We ran SG4 on arsenic replacing vanadium (As_V) in L10 VIr (1 out of 16) (remark: doubtful: it includes the strain energy of another functional's geometry) and found that its substitution energy is 0.80 eV. When iodine replacing sulfur (I_S) in BaCu3S3 in #148 (1 out of 12) is calculated with HSE06, the substitution energy is -0.58 eV. We ran SevenNet-0 (machine-learned potential) on antimony replacing copper (Sb_Cu) in CaCu2O3 in #59 (1 out of 16) and found that its substitution energy is -0.89 eV. When Cl substituting for Te (3-fold site) in AsTe2 in C2/m (1 in 24) is calculated with optPBE-vdW, the substitution energy is -1.15 eV.